Calculated properties

Within HSE06 (relaxed in HSE06), one N atom replacing one O atom in amorphous In-Ga-Zn oxide (In:Ga:Zn atomic ratio 2:2:1) (host O site (original neighbors: Ga 1.83 Å, Zn 1.99 Å, In 2.18 Å), Fermi level: CBM, references: 1/2 N2, 1/2 O2) (remark: a learned potential made the glass; not checked against measurements, and a related check on crystals missed; one site in one model) is found to have an E^f (q = +1) of 5.70 eV, an E^f (q = 0) of 4.82 eV and an E^f (q = -1) of 4.05 eV.

Within ωB97M-V//ωB97X-D3(BJ), dissociative electron attachment to gas-phase YH2(OH) forming OH⁻ and YH2 (remark: not checked against measurements) is found to have a thermodynamic threshold energy at 0 K of 3.96 eV.

Within r²SCAN+rVV10, Pb on In's site in free-standing monolayer InSe (remark: such values missed their lab check) is found to have a donor level (1+/0) above E_v of 1.05 eV, a donor level (1+/0) below E_c of 1.03 eV, an ε(+1/0) − E_vac of -5.22 eV, an acceptor level (0/1-) above E_v of 1.69 eV, an acceptor level (0/1-) below E_c of 0.38 eV and an ε(0/-1) − E_vac of -4.58 eV.

Within harmonic transition-state theory on r²SCAN+rVV10//rev-vdW-DF2, the reaction HCl* → Cl* + H* on Si-terminated tetragonal MoSi2(112) precovered with 9.7 F per nm² (1.24 nm² cell) (remark: the same calculation in rev-vdW-DF2 missed its lab check on clean surfaces' barriers; the surface itself rearranges; may include a further rebuilding of the surface) is found to have a lg(k_fwd/s⁻¹) at 200 °C of 6.4, a lg(k_fwd/s⁻¹) at 300 °C of 7.3 and a lg(k_fwd/s⁻¹) at 400 °C of 7.9.

Within PBEsol on HSE06 geometries, the C_Si-N_Si complex in c-Si (charge 0, spin 1/2, about C3v symmetry, nucleus: N with 3 Si at 1.83 Å, part of the defect, 3.56 Å from the atom with the most spin) (remark: sensitive to the k-mesh; rough, as it's sensitive to the k-mesh) is found to have an a_iso(¹⁴N) of 8.38 MHz and a ¹⁴N dipolar HFCC A_dip (A∥ = A_iso + 2A_dip) of 0.13 MHz.

Within transition-state theory on r²SCAN+rVV10, the reaction O-H* + AlMe3 → O-AlMe2* + CH4 (AlMe3 = trimethylaluminium) on amorphous HfO2 with 6.7 OH per nm² (1.19 nm² cell, gas at 10 Pa) (remark: this method missed its lab check on sticking probabilities; one patch of a glass that a learned potential made) is found to have a log10 of the net rate per site in s⁻¹ at 150 °C, ignoring competing reactions of 4.5, a log10 of the net rate per site in s⁻¹ at 250 °C, ignoring competing reactions of 4.4, a log10 of the net rate per site in s⁻¹ at 350 °C, ignoring competing reactions of 4.4 and a log10 of the net rate per site in s⁻¹ at 450 °C, ignoring competing reactions of 4.4.

Within rev-vdW-DF2, *CH2OH → *CHOH + *H on Mo3Si(110) (Si-terminated) (remark: this method missed its lab check) is found to have an energy barrier for the surface reaction from the adsorbed initial state of 0.94 eV.

Within r²SCAN, an O atom (bonded to 1 In and 3 Zn; 2.95 Å from the defect) at an O vacancy (charge 0; the missing O was bonded to 1 In and 3 Zn; nearest metals In at 1.7 Å, Zn at 1.7 Å, Zn at 1.7 Å, Zn at 2.6 Å and Zn at 3.3 Å) in amorphous In-Zn oxide (In:Zn = 1:1) (remark: not checked against measurements; a learned potential made the glass; with the core hole its sign may differ) is found to have an O 1s XPS binding energy shift (initial-state approximation) referenced to the mean of all O sites in the defect-free film of -0.37 eV and an initial-state chemical shift of the O 1s XPS binding energy from the same atom's defect-free value of 0.05 eV.

Within r²SCAN, interstitial Mg atom at an edge-type threading dislocation (a-type) in GaN [P63mc, No. 186] (Burgers vector 1/3⟨11-20⟩, line along [0001], glide plane (1-100), core structure: 8 ring, one defect per 10.4 Å of line) (remark: this method missed its lab check in Si; the clean core has a lower form, which was corrected for; the core shifts or is rebuilt, so it depends on the defects' spacing) is found to have a binding energy to the dislocation (positive = attractive) for a mid-gap Fermi level, charge state 0 at the core and +2 in the bulk of 4.27 eV and an E_b to the dislocation (q = +2, E_b > 0 attractive) of 3.86 eV.

Within r²SCAN+rVV10, MoCl5 adsorbed on a full inhibitor layer of trichloro(propyl)silane (bound by Si(nPr)Cl3 → SiC3H7* + 3 Cl*; 1.3 per nm²) on bare (110) face of tungsten (surface cell area 1.48 nm²) (remark: the inhibitors move aside, over an unknown barrier) is found to have a shortest distance from the molecule's Cl to the surface's W of 2.47 Å, a precursor Mo height above the top non-hydrogen atom of the undisturbed layer of -0.5 Å and a net Bader charge of the adsorbed molecule of -1.37 e.

Within LAK on r²SCAN geometries, an O atom (bonded to 4 Zn; 2.93 Å from the defect) at interstitial H (charge -1; as H on metal; nearest metals Zn at 1.7 Å, Zn at 1.7 Å, Zn at 2.5 Å, Zn at 2.7 Å and Zn at 2.8 Å) in amorphous oxide of In and Zn in the atomic ratio 1:3 (remark: such values missed their lab check; a learned potential made the glass; usually not the lowest form at this charge) is found to have a C_Q (e²qQ/h) of ¹⁷O of -2.44 MHz.

In2O3 (Ia-3) doped on O sites at an atomic ratio Cl/(Cl + O) = 4.17% (1.9×10²¹ cm⁻³) (periodically doped with neutral impurities, r2SCAN cell parameters from before doping, excluding SOC) was studied in r²SCAN (remark: not checked against measurements), where its penetration of the Fermi level into the rigid conduction band of the undoped host filled with as many electrons equals 1.691 eV and its density of states at E_F with the host bands unperturbed and E_F shifted to give the same electron concentration equals 2.4e+21 per eV per cm³.

the gas-phase conversion of TiCl4 to Ti(SiCl3)Cl3 via silylation by SiHCl3 with release of HCl was studied in PW6B95-D3(BJ)//ωB97X-D3(BJ) (remark: not checked against measurements), where its enthalpy barrier at 298 K with respect to the free reactants on the singlet potential energy surface equals 190.9 kJ/mol.

Within LAK on r²SCAN geometries, a Zn atom (bonded to 4 O; 3.58 Å from the defect) at an O vacancy (charge 0; the missing O was bonded to 2 Ga and 2 Zn; nearest metals Ga at 1.4 Å, Ga at 1.6 Å, Zn at 2.1 Å, Zn at 2.6 Å and Ga at 3.4 Å) in amorphous oxide of Ga and Zn in the atomic ratio 2:1 (remark: such values missed their lab check; a learned potential made the glass) is found to have a ⁶⁷Zn quadrupole coupling C_Q (eQV_zz/h) of 29.9 MHz.

Within ωB97M-V//ωB97X-D3(BJ), the gas-phase dissociative electron attachment e⁻ + SnMeF → SnF⁻ + CH3 (remark: not checked against measurements) is found to have a thermodynamic threshold energy at 0 K of 1.37 eV.

Within r²SCAN-D4//ωB97X-D3(BJ), the gas-phase dissociative electron attachment e⁻ + BCl3(PMe3) → BCl2(PMe3) + Cl⁻ (remark: not checked against measurements) is found to have a thermodynamic threshold energy at 0 K of 0.91 eV.